DFT results

According to transition-state theory on r²SCAN+rVV10, the reaction [C6H4N3]* + Mo(CO)6 → [C6H4N3]Mo(CO)5* + CO at a full inhibitor layer of benzotriazole (bound by benzotriazole → C6H4N3* + ½ H2; 5.0 per nm²), less one molecule per cell, on bare TiN(100) (1.78 nm² cell, gas at 10 Pa) (remark: not checked against measurements; from a constrained structure, not a true saddle; with estimated vibrations) has a log10 of the pre-exponential factor for the reaction from the adsorbed state in s⁻¹ at 250 °C of 10.6 and a decadic logarithm of the rate coefficient in s⁻¹ for reaction out of the adsorbed state at 250 °C of -30.4.
According to r²SCAN+rVV10, the reaction [C2H3O2]* + Ru(acac)2(CO)2 → [C2H3O2]Ru(acac)2(CO)* + CO (Ru(acac)2(CO)2 = bis(acetylacetonato)dicarbonylruthenium) at a full inhibitor layer of acetic acid (bound by AcOH → C2H3O2* + ½ H2; 7.6 per nm²), less one molecule per cell, on clean Ru(0001) surface (1.57 nm² supercell) (remark: not checked against measurements) has a ΔE, separated reactants → adsorbed products of 1.14 eV.